According to r2SCAN ΔSCF on r2SCAN+rVV10 geometries, a Si atom (in C4H13N2Si; bonded to H and 2 N, and to O of the surface) of the adsorbed product of the step O-H* + SiH(NMe2)3 → O-SiH(NMe2)2* + HNMe2 on OH-terminated α-cristobalite SiO₂(101) bearing 4.9 single Si–OH groups per square nanometer (adsorbate coverage of 0.61 per nm²) (remark: its lab check passed, but had no case like this; the product may have lower forms) has a core-level Si 2p3/2 binding energy (from the vacuum level of the adsorbate-free surface, calibrated to one measured line) of 107.30 eV, a core-level Si 2p3/2 binding-energy shift (relative to the substrate's own line) of -1.35 eV, an initial-state part of the Si 2p3/2 shift (relative to the substrate's own line) of -1.10 eV and a final-state (screening) part of the Si 2p3/2 shift (relative to the substrate's own line) of -0.25 eV. According to DFT (r2SCAN), C on N's site next to Si on Al's site in wurtzite AlN (P63mc) (in its lowest form at each charge) (remark: the pair may not be bound; not checked against measurements) has a relaxation volume (charge +2, Fermi level at the valence band top) of 2.1 Å³, a relaxation volume (charge +2, Fermi level at the conduction band bottom) of 15.6 Å³, a slope of the formation energy with tensile biaxial strain in the (001) plane (charge +2, Fermi level at the valence band top) of 123 meV/%, a slope of the formation energy with tensile strain under uniaxial stress along [100] (charge +2, Fermi level at the valence band top, minimum over orientations) of 22 meV/% and a slope of the formation energy with tensile strain under uniaxial stress along [100] (charge +2, Fermi level at the valence band top, maximum over orientations) of 89 meV/%. At the ωB97M-V/SMD//B3LYP-D4 level, borosilicate glass B-O scission by HCl (aqueous, cluster model B(OH)₂-OSi(OH)₃) (microsolvated by 3 additional H2O, c(preassociated etchant) = 1 mol/L, associative path) (remark: this method missed its lab check) shows a Gibbs energy barrier at 25 °C (largest rise from the reactants or any minimum reached first) of 91.3 kJ/mol and a log10 of the Eyring rate per bond in s⁻¹ (25 °C, 1 mol/L of preassociated etchant) of -3.2. At the HSE06 ΔSCF on r2SCAN+rVV10 geometries level, a Cl atom (bonded to Mo, and to In of the surface) of intact adsorbed MoO2Cl2 on bare non-crystalline InGaZnO₄ (adsorbate coverage of 0.86 per nm²) (remark: its lab check passed, but had no case like this; one small patch, and a learned potential made the glass; partly dissociated, with a bond stretched by over 18%; at best metastable, as a reacted form is lower) shows a core-level Cl 2p3/2 binding energy (from the vacuum level of the adsorbate-free surface, calibrated to one measured line) of 204.96 eV.